{"formula": "rhombohedral CrCl₃", "sg": "R3̄, #148", "case": "freestanding sheet, 1L", "xc": "hybrid DFT (HSE06)", "electron affinity (EA) [eV]": 4.51}
{"formula": "In5As4Sb", "sg": "Imm2", "case": "(100) surface, 8.7 Å film", "xc": "HISS+SOC", "electron affinity (EA) [eV]": 3.81}
{"formula": "orthorhombic YAlN₂(010)", "sg": "Pna2₁, #33", "case": "10.5-Å-thick slab", "xc": "DFT (LDA)", "electron affinity (EA) [eV]": 2.16}
{"formula": "δ-LiAlO₂(110)", "case": "5.5-Å-thick slab", "xc": "DFT (r2SCAN)", "electron affinity (EA) [eV]": 1.70}